trigonal Al₂GaP₃ (P3m1) by DFT-PBEsol => bulk modulus B0 86 GPa
ScMg3 (Pm-3m) by PET-OMat-S (machine-learned potential) => bulk modulus B0 41 GPa
cubic Mg₃Pd (Pm-3m) by DFT-PBE => bulk modulus B0 62 GPa
trigonal NbTi₅N₆ (P-3m1) by MACE-MPA-0 (machine-learned potential) => bulk modulus B0 257 GPa
rhombohedral AlGa₅As₆ (R3) by PET-OMat-S (machine-learned potential) => bulk modulus B0 60 GPa
tetragonal WSnK₂O₆ (P4/mmm) by PET-OMat-S (machine-learned potential) => bulk modulus B0 136 GPa
rhombohedral Zn₂Mg₃O₅ (R-3m) by MACE-MPA-0 (machine-learned potential) => bulk modulus B0 159 GPa
orthorhombic SiGe (Imm2) by DFT-PBE => bulk modulus B0 74 GPa
cubic AlCr₃N (Pm-3m), in the Cr₃GaN lattice by DFT (LDA) => bulk modulus B0 281 GPa
cubic Pd (Fm-3m) by DFT-PBEsol => bulk modulus B0 203 GPa [experiment: bulk modulus 187 GPa (fcc)]
trigonal Al₄Cu₂Ni₃Pt (P3m1) by EAM (force field) => bulk modulus B0 91 GPa
trigonal ZrTe₂ (P-3m1) by PBE+D3(BJ) => bulk modulus B0 34 GPa
monoclinic NbTaC₂ (Cm) by PET-OMat-S (machine-learned potential) => bulk modulus B0 299 GPa
rhombohedral Hg₂TeS (R-3m) by PET-OMat-S (machine-learned potential) => bulk modulus B0 52 GPa
tetragonal GaNaCs₂Cl₆ (P4/mmm) by PET-OMat-S (machine-learned potential) => bulk modulus B0 16 GPa
monoclinic Fe₃TiB₄ (Pm) by MACE-MPA-0 (machine-learned potential) => bulk modulus B0 221 GPa